aqueous oxidation of the Ge-Ge bond of GeH2(GeH3)-GeH3 (a cluster model of germanium) by H2O2 with HCl, 3 extra explicit H2O, preassociated etchant at 1 mol/L, concerted oxidation
functional: ωB97M-V/SMD//B3LYP-D4
remark: this method missed its lab check; probably too high, as this functional overestimates saddles with a long O-O bond
electronic energy of the transition state relative to the separated reactants (2 Ge-O bonds form, Ge-Ge breaks, O-O breaks and H transfer): 103.3 kJ/mol

the gas-phase addition WO2Cl2 + N2H4 → WO(NH2NH)(OH)Cl2
functional: r²SCAN-D4//ωB97X-D3(BJ)
remark: not checked against measurements
enthalpy of reaction at 298 K: -67.2 kJ/mol

a-SiO₂ (4.1 OH/nm²), reaction O-H* + MoO2Cl2 → O-MoO2Cl* + HCl at a full inhibitor layer of (dimethylamino)trimethylsilane (bound by SiMe3(NMe2) + H* → SiC3H9* + C2H7N; 2.8 per nm²), 1.45 nm² supercell, gas pressure 10 Pa
functional: transition-state theory on r²SCAN+rVV10
remark: not checked against measurements; one patch of a glass that a learned potential made; the slab has a lower form; with estimated vibrations
log10(net TOF / s⁻¹) at 250 °C, without competing reactions: -7.8
log10(net TOF / s⁻¹) at 400 °C, without competing reactions: -6.3
log10(net TOF / s⁻¹) at 550 °C, without competing reactions: -5.3

Zr segregant at the O-terminated Cu(111)/SiO₂(0001) coincidence interface (SiO₂ as α-quartz), substituting at the Cu site of greatest compression, areal density one solute per 0.66 nm², 4:1 cell matching, rotation angle 0°, SiO₂ in-plane strains of 2.8% and 2.8%
functional: r2SCAN
remark: not checked against measurements; an idealized interface, with no sites tried inside the SiO2
segregation energy relative to a substitutional site in bulk Cu (negative = favorable segregation): -0.13 eV